Calculated properties

r²SCAN+SOC gives free holes in Ag2TeS3 (Cc) an absolute Seebeck coefficient S(T = 900 K) at doping level N = 1e+18 cm⁻³ of 782 uV/K, an absolute Seebeck coefficient S(T = 900 K) at doping level N = 1e+19 cm⁻³ of 589 uV/K, an absolute Seebeck coefficient S(T = 900 K) at doping level N = 1e+20 cm⁻³ of 392 uV/K and an absolute Seebeck coefficient S(T = 900 K) at doping level N = 1e+21 cm⁻³ of 203 uV/K.
r2SCAN meta-GGA gives hexagonal GaYO3 (P63cm) a highest longitudinal piezoelectric constant e of 0.09 C m⁻², a max. longitudinal piezo coefficient d of 0.5 pC/N, a largest shear piezoelectric modulus d of 0.6 pC/N, an unsigned hydrostatic piezo coefficient d_h of 0.0 pC/N, a maximum longitudinal piezoelectric voltage coefficient of 5.2 mV m/N and a max. thickness-mode k² of 0.0 %.
HSE06+SOC predicts that InCd2CuS4 (I-42m) has a conductivity-to-relaxation-time ratio (undoped, a direction, 900 K) of 0.00091 ×10¹⁸ per Ω m s and a c-axis electrical conductivity per relaxation time σ/τ of the undoped material at 900 K of 0.00087 ×10¹⁸ per Ω m s.
HSE06+SOC predicts that free holes in rubidium tetraperoxoniobate (Rb3Nb(O2)4) (I-42m) (remark: The holes are so heavy that they may hop rather than move in bands, which the calculation assumes) has an absolute Seebeck coefficient S(T = 600 K) at doping level N = 1e+18 cm⁻³ of 799 uV/K, an absolute Seebeck coefficient S(T = 600 K) at doping level N = 1e+19 cm⁻³ of 600 uV/K, an absolute Seebeck coefficient S(T = 600 K) at doping level N = 1e+20 cm⁻³ of 402 uV/K and an absolute Seebeck coefficient S(T = 600 K) at doping level N = 1e+21 cm⁻³ of 202 uV/K.
r²SCAN+rVV10 and r²SCAN predicts that boron thiophosphate (BPS4) (I222) has an electron Fröhlich coupling constant of 0.612, an electron polaron binding energy of 44 meV, a conduction-band polaron mass of 1.1 mₑ, a Frohlich coupling strength for holes of 0.678, a binding energy of the hole polaron of 48 meV and a polaron-renormalised hole mass of 1.8 mₑ.
r2SCAN meta-GGA predicts that In2Li2SiS6 (Cc) has a ⟨ħω_LO⟩ of 35 meV.
r2SCAN meta-GGA gives zinc silicate-IV (remark: without LO-TO splitting) a highest Γ-point phonon frequency of 980 cm⁻¹.
r2SCAN meta-GGA predicts that NaCa4B3O9 (Ama2) has a highest LO frequency of the IR-active modes of 1378 cm⁻¹.
r2SCAN meta-GGA predicts that the S 2p core level of rock-salt CaS (Fm-3m) (reference: 2H-TaS2, in space group 194) has a binding energy relative to the valence band maximum of 159.94 eV, a ΔBE of -0.87 eV, an initial-state contribution to the binding energy shift of -1.90 eV and a BE shift due to core-hole screening of 1.03 eV.
r²SCAN+SOC predicts that free holes in CuPSe (Pnma) (remark: The undoped crystal's own electrons and holes change the coefficient by 10 μV/K or more up to 10²¹ per cm³ at 300 K, up to 10²¹ at 600 K and up to 10²¹ at 900 K, and the second set's often at heavier doping and lower temperature too. Those values, of which some even have their sign reversed, hang on the overlap, and on giving electrons and holes the same relaxation time. r2SCAN can close a real gap) has an absolute Seebeck coefficient S(T = 900 K) at doping level N = 1e+18 cm⁻³ of -19 uV/K, an absolute Seebeck coefficient S(T = 900 K) at doping level N = 1e+19 cm⁻³ of -19 uV/K, an absolute Seebeck coefficient S(T = 900 K) at doping level N = 1e+20 cm⁻³ of -15 uV/K and an absolute Seebeck coefficient S(T = 900 K) at doping level N = 1e+21 cm⁻³ of 28 uV/K.
r²SCAN+SOC predicts that free holes in Ga2TeSe2 (I41md) has a (PF/τ)_max (300 K) of 6.1 ×10¹⁰ W/(m K² s), a (PF/τ)_max (600 K) of 13 ×10¹⁰ W/(m K² s) and a (PF/τ)_max (900 K) of 18 ×10¹⁰ W/(m K² s).
r2SCAN meta-GGA gives the Ag 3d XPS peak of NiAg7F12 (R-3) (reference: silver, in space group 225) a core-level binding energy referenced to the Fermi level of 365.81 eV, a ΔBE of -2.49 eV, an initial-state contribution to the binding energy shift of -2.45 eV and a BE shift due to core-hole screening of -0.04 eV.
r2SCAN meta-GGA predicts that ZrBaSi2O7 (P21/c) (at 300 K) has a κ_L,a of 3.2 W/(m·K), a lattice contribution to the b-axis thermal conductivity of 3.0 W/(m·K) and a lattice thermal conductivity along [001] of 3.4 W/(m·K).
r2SCAN meta-GGA predicts that ZnCa2P2 (Cmc21) (remark: signs depend on the cell's orientation) has a d33 (SHG) of -13.3 pm/V, a d32 (SHG) of -5.53 pm/V and a d31 (SHG) of 3.65 pm/V.
r²SCAN+SOC predicts that free holes in AlCu2BiSe4 (I-42m) (remark: The undoped crystal's own electrons and holes change the coefficient by 10 μV/K or more up to 10¹⁹ per cm³ at 300 K, up to 10²⁰ at 600 K and up to 10²⁰ at 900 K, and the second set's often at heavier doping and lower temperature too. Those values hang on the gap, and on giving electrons and holes the same relaxation time. r2SCAN usually makes a gap too narrow. HSE06 gives these bands a gap of 0.38 eV) has an absolute Seebeck coefficient S(T = 900 K) at doping level N = 1e+18 cm⁻³ of 25 uV/K, an absolute Seebeck coefficient S(T = 900 K) at doping level N = 1e+19 cm⁻³ of 34 uV/K, an absolute Seebeck coefficient S(T = 900 K) at doping level N = 1e+20 cm⁻³ of 115 uV/K and an absolute Seebeck coefficient S(T = 900 K) at doping level N = 1e+21 cm⁻³ of 143 uV/K.
r2SCAN meta-GGA gives lanthanum monogermanide (LaGe) (Cmcm) an elastic compliance constant s11 at T = 0 K of 14.0 1/TPa, an elastic compliance constant s22 at T = 0 K of 21.3 1/TPa, an elastic compliance constant s33 at T = 0 K of 10.9 1/TPa, an elastic compliance constant s12 at T = 0 K of -8.19 1/TPa, an elastic compliance constant s13 at T = 0 K of -2.54 1/TPa and an elastic compliance constant s23 at T = 0 K of -4.41 1/TPa.
r²SCAN+rVV10 predicts that MnBa2S3 (Pnma) (at 600 K) has a 50% quantile of the κ_L-weighted phonon frequency distribution of 38 cm⁻¹ and a 90% quantile of the κ_L-weighted phonon frequency distribution of 99 cm⁻¹.
HSE06+SOC gives holes in orthorhombic MgGeN2 (Pna21) an absolute Seebeck coefficient S(T = 900 K) at doping level N = 1e+18 cm⁻³ of 754 uV/K, an absolute Seebeck coefficient S(T = 900 K) at doping level N = 1e+19 cm⁻³ of 556 uV/K, an absolute Seebeck coefficient S(T = 900 K) at doping level N = 1e+20 cm⁻³ of 361 uV/K and an absolute Seebeck coefficient S(T = 900 K) at doping level N = 1e+21 cm⁻³ of 187 uV/K.
HSE06+SOC predicts that holes in SrY2O4 (Cmcm) has an absolute Seebeck coefficient S(T = 300 K) at doping level N = 1e+18 cm⁻³ of 700 uV/K, an absolute Seebeck coefficient S(T = 300 K) at doping level N = 1e+19 cm⁻³ of 502 uV/K, an absolute Seebeck coefficient S(T = 300 K) at doping level N = 1e+20 cm⁻³ of 305 uV/K and an absolute Seebeck coefficient S(T = 300 K) at doping level N = 1e+21 cm⁻³ of 127 uV/K.
r2SCAN meta-GGA gives V2SnO7 (Pa-3) a frequency of the strongest IR mode of 894 cm⁻¹, a maximum IR mode intensity of 7142 km/mol, a total infrared absorption intensity of 12667 km/mol and a highest LO frequency of the IR-active modes of 1046 cm⁻¹.
r2SCAN meta-GGA gives thortveitite-type magnesium pyroarsenate (remark: has imaginary modes) a frequency of the most unstable phonon mode of -83 cm⁻¹, a maximum phonon wavenumber of 1079 cm⁻¹ and a maximum ω_LO(Γ) of 1078 cm⁻¹.
r2SCAN meta-GGA gives Ir3ScB (Pm-3m) an electron-phonon resistivity at 300 K of 28.0 μΩ-cm.
r2SCAN meta-GGA gives Ca7NbSi4O17F (Pc) (remark: signs depend on the cell's orientation) a Pockels coefficient r33 of 0.11 pm/V, a Pockels coefficient r13 of 0.09 pm/V, a Pockels coefficient r42 of -0.03 pm/V and a Pockels coefficient r62 of 0.01 pm/V.
r2SCAN meta-GGA predicts that ZrNbO4F (P2221) (remark: signs depend on the cell's orientation) has a r63^el of -0.29 pm/V, a r52^el of -0.32 pm/V and a r41^el of -0.25 pm/V.